First-principles data

crystal & system & theory & remark & shortest Zn–O bond length [angstrom] & largest bond length d(Zn–O) [angstrom] \\
\hline
OH-terminated amorphous InGaZnO4 (6.9 OH nm⁻²) & surface Zn atom (bonded to 4 O; 0.8 Å below the adsorbate-free surface's top heavy atom) beside intact adsorbed MgCp2, surface coverage 0.86 nm⁻² & r2SCAN+rVV10 & one small patch, and a learned potential made the glass; the surface is metastable, as it has a lower form; partly dissociated, with a bond stretched by over 18%; a bond of the surface opens & 1.86 & 2.06 \\